Calculated properties

Ga-Zn-O in the amorphous phase (Ga:Zn at. ratio 1:2), O atom (bonded to 1 Ga and 3 Zn; 3.30 Å from the defect) at interstitial H (charge +1; as a hydroxyl; nearest metals Zn at 2.3 Å, Zn at 2.5 Å, Ga at 2.6 Å, Zn at 2.8 Å and Ga at 2.9 Å)
functional: LAK on r2SCAN geometries
remark: such values missed their lab check; a learned potential made the glass; includes a lasting rearrangement of the glass; the sign means little, as η is near 1
nuclear quadrupole coupling constant C_Q of ¹⁷O: 1.88 MHz

Ga-Zn-O in the amorphous phase (Ga:Zn at. ratio 5:1), O atom (neighbours Ga at 1.86 Å (which has 3 O), Ga at 1.87 Å (4 O), Ga at 2.18 Å (4 O); 2.77 Å from the defect) at an O vacancy with one H 2.4 Å away (charge -1; as H on metal; the missing O was bonded to 2 Ga and 1 Zn; the metals nearest to the vacant site are Ga at 1.5 Å, Zn at 1.7 Å, Ga at 2.1 Å, Ga at 2.6 Å and Ga at 2.9 Å)
functional: r²SCAN
remark: such values missed their lab check; a learned potential made the glass; metals trap two of the electrons
nuclear quadrupole coupling constant C_Q of ¹⁷O: 5.52 MHz
asymmetry parameter of the nuclear quadrupole interaction: 0.80

In-Ga-O in the amorphous phase (In:Ga at. ratio 1:5), O atom (bonded to 1 In and 2 Ga; 2.59 Å from the defect) at an O vacancy holding one H (charge +1; as H on metal; the missing O was bonded to 4 Ga; nearest metals Ga at 1.9 Å, Ga at 2.2 Å, Ga at 2.3 Å, Ga at 2.5 Å and Ga at 3.3 Å)
functional: r²SCAN
remark: such values missed their lab check; a learned potential made the glass
nuclear quadrupole coupling constant C_Q of ¹⁷O: 6.10 MHz
asymmetry parameter of the nuclear quadrupole interaction: 0.10

a-In–Ga–Zn–O with cation ratio In:Ga:Zn = 2:1:3, O atom (of a hydroxyl; neighbours Ga at 1.87 Å (which has 4 O), In at 2.17 Å (5 O); H at 0.996 Å; 1.0 Å from the defect) at an O vacancy holding two H (charge +2; as one H on metal and a hydroxyl; the missing O was bonded to 1 Ga and 3 Zn; nearest metals Zn at 1.9 Å, Zn at 2.0 Å, Zn at 2.3 Å, Ga at 3.1 Å and Zn at 3.4 Å)
functional: HSE06 on r2SCAN geometries
remark: such values missed their lab check; a learned potential made the glass; the sign means little, as η is near 1
nuclear quadrupole coupling constant C_Q of ¹⁷O: -4.16 MHz
asymmetry parameter of the nuclear quadrupole interaction: 0.93

a-In–Ga–Zn–O with cation ratio In:Ga:Zn = 4:2:3, O atom (bonded to 3 In and 1 Zn; 3.06 Å from the defect) at an O vacancy (charge +2; the missing O was bonded to 2 In, 1 Ga and 1 Zn; nearest metals In at 2.1 Å, Zn at 2.3 Å, Ga at 2.5 Å, In at 2.7 Å and In at 3.4 Å)
functional: r²SCAN
remark: such values missed their lab check; a learned potential made the glass
nuclear quadrupole coupling constant C_Q of ¹⁷O: 2.40 MHz
asymmetry parameter of the nuclear quadrupole interaction: 0.74

a-In–Ga–Zn–O with cation ratio In:Ga:Zn = 1:3:6, O atom (bonded to 1 In, 1 Ga and 1 Zn; 3.20 Å from the defect) at interstitial H (charge +1; as a hydroxyl; nearest metals Ga at 2.5 Å, Zn at 2.6 Å, In at 3.0 Å, Zn at 3.0 Å and Zn at 3.1 Å)
functional: r²SCAN
remark: such values missed their lab check; a learned potential made the glass
nuclear quadrupole coupling constant C_Q of ¹⁷O: 5.54 MHz
asymmetry parameter of the nuclear quadrupole interaction: 0.35

a-In–Ga–Zn–O with cation ratio In:Ga:Zn = 10:1:1, O atom (bonded to 3 In and 1 Zn; 3.53 Å from the defect) at interstitial H (charge -1; as a hydroxyl; nearest metals In at 2.3 Å, Zn at 2.4 Å, In at 2.5 Å, In at 2.7 Å and In at 2.9 Å)
functional: HSE06 on r2SCAN geometries
remark: such values missed their lab check; a learned potential made the glass; it may ionize in a larger cell; metals trap two of the electrons, and in HSE06 such forms are almost never as stable as charge +1; includes a lasting rearrangement of the glass
nuclear quadrupole coupling constant C_Q of ¹⁷O: -3.15 MHz

amorphous In-Zn oxide (In:Zn = 2:1), O atom (bonded to 4 In; 3.32 Å from the defect) at interstitial H (charge +1; as a hydroxyl; nearest metals Zn at 2.4 Å, In at 2.6 Å, In at 2.8 Å, In at 2.9 Å and In at 3.0 Å)
functional: HSE06 on r2SCAN geometries
remark: such values missed their lab check; a learned potential made the glass; the structure isn't a minimum in HSE06
nuclear quadrupole coupling constant C_Q of ¹⁷O: -3.89 MHz